Computed values

ordered InSe$_{0.25}$S$_{0.75}$ (P1, no. 1) was studied in r²SCAN+D4, where its computed energy band gap equals 1.5 eV.

Within PBE+D3, AlN (Fm-3m) is found to have an energy difference ΔE with respect to the P63/mmc phase of 27.10 meV/atom.

Hf$_{2}$O$_{8}$VZr (Pmm2, no. 25) was studied in PBE, where its highest spin magnetic moment among all atomic sites equals 1.061 μB.

Within GFN1-xTB (tight binding), GeN$_{8}$PbSi$_{4}$ (I-4, no. 82) is found to have an elastic Debye temperature θ$_{D}$ of 570.9 K.

tetragonal LaC2 (I4/mmm) was studied in PBEsol, where its minimum optical phonon frequency ω$_{min}$ at the Γ point (imaginary modes negative) equals 288.1 cm⁻¹.

AlAs$_{3}$GaIn$_{2}$Sb (Cm, no. 8) (-4.5% [100] uniaxial strain) was studied in B3LYP (remark: doubtful: the step to a band edge, which was taken from another method's bands, may not hold here), where its computed lowest direct band-gap energy E$_{dir}$ equals 0.850 eV.

Within PBEsol, SrZrNi4Si4 (P4mm) (remark: doubtful: it includes the strain energy of another functional's geometry) is found to have a formation energy of -0.7 eV atom⁻¹.

hexagonal Ag2O (P-3m1) was studied in r2SCAN, where its DOS near E$_{F}$ (about ±0.2 eV) equals 0.593 states/eV per atom and its mean Fermi velocity ⟨v$_{F}$⟩ equals 3.822 10⁵ m/s.

Within PBEsol, CuInSe$_{2}$ (P-4m2, no. 115) (at 0.5 gigapascals) is found to have an a of 4.091 angstrom, a cell length c of 5.726 angstrom, a crystallographic density D$_{x}$ of 5.827 g cm⁻³, a mean nearest-neighbour distance of 2.447 angstrom, a minimum first-shell coordination distance d$_{min}$ of In of 2.611 angstrom and a maximum first-shell In–neighbour separation r$_{max}$ of 2.611 angstrom. As measured, CuInSe2 (chalcopyrite, I-42d) at ambient pressure has a density of 5.77 g/cm³.

Within GFN1-xTB (tight binding), ordered Zr$_{0.25}$Ti$_{0.75}$O$_{2}$ (C222, no. 21) (biaxial ε$_{∥}$ = +0.8%, (010) plane) is found to have an energy difference ΔE with respect to the unstrained lattice of 0.839 meV/atom and a ⟨σ$_{∥}$⟩ (tension positive) of 1.562 GPa.

Within SevenNet-0 (machine-learned potential), HfNbCo2Si2 (Pmc21) is found to have a bulk modulus of 202 GPa.

AgAl$_{2}$CuSe$_{4}$ (I-4, no. 82) (biaxial ε$_{∥}$ = -2%, (001) plane) was studied in PBEsol, where its electron effective mass m* equals 0.11 m0.

Within PBE, Al$_{2}$As$_{5}$Ga$_{2}$In (Cm, no. 8) is found to have a computed energy band gap of 0.5 eV.

zinc-blende GaN was studied in LDA, where its bulk modulus equals 196 GPa. In the lab, GaN (wurtzite, P63mc) shows a bulk modulus of 195 GPa.

In2AlN3 (P63mc) was studied in r2SCAN, where its average volume per atom equals 14 Å³/atom.

CaIn$_{2}$P$_{2}$ (P6$_{3}$/mmc, no. 194) (using the SrIn$_{2}$P$_{2}$ cell parameters) was studied in HSE06@PBE, where its computed lowest direct band-gap energy E$_{dir}$ equals 0.987 eV.